First-principles data

With DFT-LDA, we obtain for SnPb3Se4 [Pm-3m, cubic] (remark: doubtful: it includes the strain energy of another functional's geometry) an energy of mixing from PbSe and SnSe in the Fm-3m structure of 2.687 meV/atom.